We ran SOGGA on CaAgBi2 (#129) and found that its heat of formation is -0.4 eV/atom.
When ordered LaIn0.5Ga0.5 (#123) is calculated with DFT-LDA (remark: doubtful: it includes the strain energy of another functional's geometry), the heat of formation is -0.5 eV/atom.
When ordered CaTe0.75S0.25 (#221) is calculated with DFT-LDA (remark: doubtful: it includes the strain energy of another functional's geometry), the heat of formation is -1.8 eV/atom.
When Pb4MgSeTe4 (#139) is calculated with SCAN+rVV10, the heat of formation is -0.5 eV/atom.
When Si2H2Cl4 (P21/c) is calculated with r²SCAN+rVV10, the heat of formation is -0.9 eV/atom.
When NbFePd4 (#65) is calculated with DFT (PBEsol), the heat of formation is -0.3 eV/atom.
We ran r2SCAN meta-GGA on TaHg5 (P4/mmm) (remark: doubtful: it relaxed to a cell whose proportions differ from the given one's by over 8%) and found that its heat of formation is 0.3 eV/atom.
When BaSc2HfO6 (#123) is calculated with MACE-MPA-0 (machine-learned potential), the heat of formation is -3.0 eV/atom.
We ran RPA@PBEsol on RhCo3P (#221) (remark: doubtful: it includes the strain energy of another functional's geometry) and found that its heat of formation is 0.5 eV/atom.
When Sc2CoAlGe (#12) is calculated with SevenNet-l3i5 (machine-learned potential), the heat of formation is -0.7 eV/atom.
We ran r²SCAN+D3(BJ) on Pd3V2S8 (#164) and found that its heat of formation is -0.7 eV/atom.
When TiVPtS6 (#8) is calculated with MS-B86bl (remark: doubtful: it includes the strain energy of another functional's geometry), the heat of formation is -0.7 eV/atom.
When MgGa2HfO6 (R3) is calculated with DFT-LDA (remark: doubtful: it includes the strain energy of another functional's geometry), the heat of formation is -2.8 eV/atom.
When BaBi2S6 (P-31m) is calculated with DFT-LDA (remark: doubtful: it includes the strain energy of another functional's geometry), the heat of formation is -0.4 eV/atom.
When BaCu2Si (#194) is calculated with DFT-LDA (remark: doubtful: it includes the strain energy of another functional's geometry), the heat of formation is -0.3 eV/atom.
When La2Ni4Al3Si (#115) is calculated with r2SCAN meta-GGA, the heat of formation is -0.6 eV/atom.